Computed values

r2SCAN predicts that Na4F (R-3m) (spin-orbit: if heavy) has a ρph(300 K) along the most conductive axis of 3.16 μΩ cm, an electrical resistivity anisotropy ratio (max/min) of 41.20, an electrical resistivity due to phonon scattering at 77 K in the Ziman approximation, using r2SCAN with any correction for spin-orbit interaction of 0.79 μΩ cm, a (1/ρ)(dρ/dT) of the phonon-limited resistivity at 300 K in r2SCAN with any SOC correction of 0.357 % per K, an electron Drude lifetime τD at T = 300 K from r2SCAN, with spin–orbit correction if any of 47.3 fs and a plasma frequency ωp (r²SCAN, with any spin-orbit correction) of 4.70 eV.